Calculated properties

When Zr4N (No. 65) is calculated with PET-OMat-S (machine-learned potential), the atomic volume is 19.5 A^3/atom. When CsRb2LiF4 (No. 44) is calculated with DFT-HSE06, the frequency of the lowest Γ-point optical mode (negative values denote imaginary frequencies) is 34.46 1/cm. When ordered Sn0.25Si0.25Ge0.5 (No. 25) is calculated with GFN1-xTB (tight binding), the atomic volume is 25.5 A^3/atom. We ran DFT-HSE06 on Mg2Rh (No. 15) and found that its θD from elastic constants is 306.6 K. We ran DFT-r2SCAN on AgAlSnS4 (No. 82) (under biaxial strain of +0.8% in the (001) plane) and found that its out-of-plane strain ε⊥ for the (001) orientation is -1.047 %. When YAuAgMg (No. 216) is calculated with PET-OMat-S (machine-learned potential), the enthalpy of formation is -0.57 eV/atom. We ran DFT-r2SCAN on La2CoNiO6 (No. 148) (remark: without LO-TO splitting) and found that its highest Γ-point phonon frequency is 576 1/cm. When Hf2TaMo3 (No. 99) is calculated with DFT-r2SCAN, the electronic density of states near the Fermi level (within about 0.2 eV) is 0.965 states/eV per atom, the directionally averaged bare plasma frequency is 5.341 eV, the ħω_p,ab is 6.077 eV, the unscreened plasma frequency along c is 3.426 eV, the (ρλ)_avg over directions is 8.191 10⁻¹⁶ Ω m² and the (ρλ)_ab is 6.309 10⁻¹⁶ Ω m². When Rb2LaBiTeS3 (No. 6) is calculated with DFT-PBEsol, the Voigt–Reuss–Hill shear modulus is 19.26 GPa, the E_Hill is 48.50 GPa, the highest Γ-point phonon frequency of the simulation cell is 239.3 1/cm, the E_mix (ref. Rb2LaBiTe4 and Rb2LaBiS4, both P2/m) is 11.97 meV/atom, the ν (Hill average) is 0.259 and the polycrystalline longitudinal elastic wave velocity vl is 3.472 km s⁻¹. When ZnPd2Al4 (No. 65) is calculated with r2SCAN+SOC, the calculated electronic band gap is 0.00 eV. When VGaCo2 (No. 123) is calculated with LAK, the net magnetic moment μ is 0.50 Bohr magnetons per atom. Experiment gives VGaCo2 (Fm-3m) a saturation moment per atom of 0.49 μB. We ran DFT-r2SCAN on La2CuSbS5 (Ima2) (remark: without LO-TO splitting) and found that its highest Γ-point phonon frequency is 347 1/cm.